- AlBiCd2O6 in #146: r2SCAN harmonic average of the effective mass of holes over crystal directions 2.068 m₀
- ordered NaLiMg0.5Zn0.5Te2 in #8, +3.6% uniaxial strain along [010]: r2SCAN+rVV10 harmonic average of the effective mass of holes over crystal directions 0.570 m₀, energy relative to the unstrained structure 4.743 meV/atom, longitudinal stress in uniaxial tension (+) or compression (−) 1.564 GPa
- 6H-CSi in #186, +1.8% shear strain between [11-20] and [1-100]: PBEsol harmonic average of the effective mass of holes over crystal directions 0.694 m₀, energy relative to the unstrained structure 1.988 meV/atom, τ_shear 3.385 GPa; vs experimental value: CSi (6H, P63mc): hole mass 1 m_e (p-type, Hall measurements)
- AlAuS2 in #84: r2SCAN+D3(BJ) (remark: doubtful: it relaxed to a cell whose proportions differ from the given one's by over 8%) harmonic average of the effective mass of holes over crystal directions 0.772 m₀
- RaSb2O6 in P-31m: PBEsol harmonic average of the effective mass of holes over crystal directions 2.082 m₀, isotropic shear modulus μ (Hill approximation) 40.32 GPa, polycrystalline Young's modulus (Hill) 105.5 GPa, elastic stiffness constant C11 196.9 GPa, elastic stiffness constant C12 95.11 GPa
- ordered Sn0.1Ge0.3Si0.6 in #119: PBEsol (remark: doubtful: the gap is so narrow that the bands may be inverted) harmonic average of the effective mass of holes over crystal directions 0.146 m₀
- BiO4Y in #141, on the lattice of YVO4: PBEsol harmonic average of the effective mass of holes over crystal directions 0.341 m₀
- ordered Sr0.5Ca0.5WO4 in #82: TPSS (remark: doubtful) harmonic average of the effective mass of holes over crystal directions 2.367 m₀